[DFT (PBEsol)] ZrMo6P4 (#187): average volume per atom = 15 Å³ per atom
[TASK] LuScC3N6 (#146): harmonic average of the effective mass of holes over crystal directions = 1.180 mₑ
[r²SCAN+rVV10+SOC] NaRaIrH6(110) surface (#216), 5.6 Å film: ionisation energy = 4.3 eV
[PET-OMAD-S (machine-learned potential)] WRuCu2Al6(010) surface (#38), 4.3 Å film: E_surf = 1.5 J m⁻²
[DFT (PBEsol)] Mo3IrPt2(100) surface (#10), 4.9 Å film: density of states N(E) averaged over approximately E_F ± 0.2 eV = 0.827 states/eV per atom
[SCAN+rVV10] Cu3PSe4 (Pmn21), Te substituting for Cu (site 2 of 2), 1 in 12 (remark: doubtful: it includes the strain energy of another functional's geometry): energy of substitution = 2.2 eV
[DFT (PBEsol)] V4AuSiC2 (#187), neutral silicon-on-gold antisite defect (Si(Au)), 32-atom cell: density of states N(E) averaged over approximately E_F ± 0.4 eV = 0.713 states/eV per atom
[HISS] Ti2Te (I4/mmm), (110) surface, 12.3 Å film: work function = 3.5 eV
[mBEEF] Ga5Al3As8 (#115), bismuth substitutional on arsenic (Bi(As)) (next to 1 Al and 3 Ga), 1 in 32 (remark: doubtful: it includes the strain energy of another functional's geometry): energy of substitution = 1.4 eV
[DD-RSH-CAM] Zn6Sb3AsO12 (#7): calculated energy band gap = 5.6 eV
[r²SCAN+rVV10] Ru2PtGa3 (P4/mmm), Co substituting for Ru, 1 in 8 (remark: doubtful): energy of substitution = 0.5 eV
[r²SCAN+SOC] CdSbP (C2), Sn substituting for Sb, 1 in 8 (remark: doubtful: it includes the strain energy of another functional's geometry): energy of substitution = 0.8 eV
[MS-PBEl] InGa3Se2S2 (#164): calculated maximum gap around the Fermi energy = 1.374 eV, calculated highest occupied to lowest unoccupied eigenvalue gap = 1.374 eV
[HSE06 hybrid DFT] TaRhCuGa (#216), neutral gallium monovacancy (V(Ga)), 32-atom cell, from the pure elements (remark: doubtful: it includes the strain energy of another functional's geometry): E_f = 3.0 eV
[DFT (PBEsol)] ZrPo (#194): density of states N(E) averaged over approximately E_F ± 0.2 eV = 0.328 states/eV per atom
[r2SCAN meta-GGA] 2H-SnS2, silver substitutional on tin (Ag(Sn)), 1 in 9 (remark: doubtful: it includes the strain energy of another functional's geometry): energy of substitution = 3.0 eV